compound, space group, case, theory, remark, result
AgPbSeF, P4/nmm, -1% biaxial strain in the (001) plane, HSE06, -, volume 20.3 Å³ per atom
VAg2, Immm, -, LDA, not the ground state; doubtful: it includes the strain energy of another functional's geometry, formation energy 0.38 eV per atom
InBr, Cmcm, "-4.5% biaxial strain parallel to (010), zero out-of-plane strain", AM05, -, lowest optical phonon at the zone centre (negative if imaginary) 26.32 cm⁻¹
C4N5Se3, P-1, pressurized to 4.5 GPa, vdW-DF3-opt2, -, volume 12.3 Å³ per atom